DFT results

r2SCAN gives Nb segregated at the Σ9 (114)[1-10] symmetric tilt grain boundary in bcc Mo (area per solute atom of 0.84 nm²) (remark: not checked against measurements) a solute energy at the most stable free-surface site on either side of the fracture, relative to substitutional solution in bulk Mo (negative = segregates) of -0.15 eV.